First-principles data

With HSE06, we obtain for Sb replacing La in hexagonal lanthanum oxide (charge +1, spin 1/2, about C3v symmetry, nucleus: Sb with 4 O at 1.99 Å, part of the defect and with the most spin) (remark: this charge is never the stable one) a quadrupole coupling eQVzz/h of ¹²¹Sb of 124 MHz, a field-gradient asymmetry η of 0.00, a net spin on the atom (in its Voronoi cell) of 0.374 electrons, a net s spin on the atom (in its PAW sphere) of 0.173 electrons, a net p spin on the atom (in its PAW sphere) of 0.084 electrons and a net d spin on the atom (in its PAW sphere) of 0.018 electrons.